DFT results

We ran ωB97M-V//r2SCAN+rVV10 on the reaction O-H* + Zr(NMe2)4 → O-Zr(NMe2)3* + HNMe2 (Zr(NMe2)4 = tetrakis(dimethylamido)zirconium) at a full inhibitor layer of butanethiol (bound by BuSH + OH* → C4H9S* + H2O; 3.0 per nm²) on hydroxylated monoclinic ZrO2(-111), with 4.5 bridging OH per nm² (1.33 nm² cell) (remark: not checked against measurements; an unconfirmed saddle; other bonds change too; the true top may be higher) and found that its saddle-point energy relative to the isolated reactants is -1.31 eV and its TS energy on the inhibited surface relative to that on the uninhibited surface, each at its best site is 1.40 eV.
When MoF6 adsorbed on Co(0001), with a full layer of H in fcc hollows (0.84 nm² cell) is calculated with r2SCAN+rVV10 (remark: not checked against measurements; crowded by its periodic images; the adsorbed molecule is an ion), the adsorption energy of the intact molecule, negative when bound is -0.63 eV.
When an inhibitor layer of butanethiol (bound by BuSH → C4H9S* + ½ H2) on clean (100) facet of Cu (slab cell with a surface area of 1.01 nm²) is calculated with optB88-vdW//r2SCAN+rVV10 (remark: r2SCAN+rVV10 missed its lab check on layers' densities and losses), the saturation coverage, until sites run out or further molecules gain over 1.3 eV less than the first is 5.9 molecules per nm².
When MoCl5 adsorbed on a full inhibitor layer of phenylphosphonic acid (bound by PhPO3H2 → PC6H6O3* + ½ H2; 2.0 per nm²) on clean (110) facet of W (in-plane cell area 1.48 nm², pressure of the gas 10 Pa) is calculated with transition-state theory on optB88-vdW//r2SCAN+rVV10 (remark: not checked against measurements; the adsorbed precursor is ionized, so this holds only at about one per cell; with estimated vibrations), the log10 of the equilibrium fractional coverage by the intact molecule at 400 °C, ignoring reactions is 0.0.
When the reaction Y(MeCp)3 → C18H20Y* + H* (by C-H scission, on the surface's metal atoms; Y(MeCp)3 = tris(methylcyclopentadienyl)yttrium) at a full inhibitor layer of aniline (bound by aniline → C6H6N* + ½ H2; 4.5 per nm²) on pristine TiN(100) (in-plane cell area 1.78 nm², pressure of the gas 10 Pa) is calculated with transition-state theory on optB88-vdW//r2SCAN+rVV10 (remark: not checked against measurements; a higher saddle may lie on the way; a product has no bond to the surface, and might desorb; assumes that the H is carried off; from a constrained structure, not a true saddle; other bonds change too; with estimated vibrations), the log10 of net reaction events per site per second at 150 °C, disregarding competing reactions is -30.6, the log10 of net reaction events per site per second at 250 °C, disregarding competing reactions is -25.0 and the log10 of net reaction events per site per second at 350 °C, disregarding competing reactions is -21.1.
When the reaction HfCp2Me2 → C12H15Hf* + H* (by C-H scission; HfCp2Me2 = bis(cyclopentadienyl)dimethylhafnium) at a full inhibitor layer of acetic acid (bound by AcOH → C2H3O2* + ½ H2; 7.6 per nm²), less one molecule per cell, on clean (0001) facet of Ru (in-plane cell area 1.57 nm², pressure of the gas 10 Pa) is calculated with transition-state theory on r2SCAN+rVV10 (remark: not checked against measurements; a higher saddle may lie on the way; a product has no bond to the surface, and might desorb; from a constrained structure, not a true saddle; includes a rearrangement of the surface; other bonds change too; the inhibitors move aside, over an unknown barrier; with estimated vibrations), the log10 of net reaction events per site per second at 150 °C, disregarding competing reactions is -27.0, the log10 of net reaction events per site per second at 250 °C, disregarding competing reactions is -22.5 and the log10 of net reaction events per site per second at 350 °C, disregarding competing reactions is -19.4.
When the reaction N-H* + Ru(tmm)(CO)3 → N-Ru(CO)3(tmm·H)* (Ru(tmm)(CO)3 = tricarbonyl(trimethylenemethane)ruthenium) on Si(100)-(2×1), with one NH2 and one H on each dimer, and every NH2 on the same side of the row (1.18 nm² cell) is calculated with ωB97M-V//r2SCAN+rVV10 (remark: r2SCAN+rVV10 missed its lab check on barriers; the saddle may be that of another motion), the reaction barrier from the adsorbed state is 1.30 eV and the saddle-point energy relative to the isolated reactants is 0.76 eV.
We ran optB88-vdW//r2SCAN+rVV10 on the reaction Ru(tmm)(CO)3 → Ru(tmm)(CO)2* + CO (Ru(tmm)(CO)3 = tricarbonyl(trimethylenemethane)ruthenium) at a full inhibitor layer of aniline (bound by aniline + OH* → C6H6N* + H2O; 3.3 per nm²), less one molecule per cell, on hydroxylated hexagonal La₂O₃(0001) (10.0 OH/nm²) (slab cell with a surface area of 1.20 nm²) (remark: not checked against measurements; the slab has a lower form; the surface has many forms, and lower ones may exist) and found that its saddle-point energy relative to the isolated reactants is 0.89 eV, its reaction barrier from the adsorbed state is 1.86 eV, its TS energy on the inhibited surface relative to that on the uninhibited surface, each at its best site is 0.24 eV, its ΔE_rxn (separated reactants → adsorbed products) is 0.80 eV and its E(separated products) − E(separated reactants) is 0.91 eV.